Calculated properties

Compound, Symmetry, Functional, E_f [eV per atom], expt.
Ca₅Co₃Si₄O₁₆, P1̄, r2SCAN+U, -2.9, -
Li₃LaAs₂, P3̄m1, r2SCANh, -1.2, -
Al₂Si₂O₇, C2/c, DFT (r2SCAN), -3.1, Al2Si2O7 (metakaolinite): formation enthalpy = -792.7 kcal/mol (298 K)
GeMoO₂, R3̄m, r2SCAN+rVV10, -1.3, -
Cu2GeTeS2, Cm, hybrid DFT (HSE06), -0.3, -
Pt₁₂Si₅, P4/n, DFT (r2SCAN), -0.6, -
Lu₁₇Al₆TcO₃₆, P1, PBE0, -3.4, -
In₆MoO₁₂, R3̄, DFT (r2SCAN), -1.9, -
Hg₈Zn₃CoTe₁₂, P1, r2SCAN+rVV10, -0.2, -
Y₄Ir₂Pb₅, P2/m, DFT (r2SCAN), -0.6, -
PbDy₄Te₃, Cmmm, r2SCAN+rVV10, -1.4, -
Sn2Se3, P-3m1, r2SCAN+rVV10, -0.4, -
Ag2ZnIn2S5, C2221, r2SCAN+rVV10, -0.6, -
Ti15IrSi16, Cm, DFT (r2SCAN), -0.7, -
MgVO₃, Cmcm, hybrid DFT (HSE06), -2.8, -
TbBiO₂Cl₂, P4/nmm, r2SCAN+rVV10, -2.5, -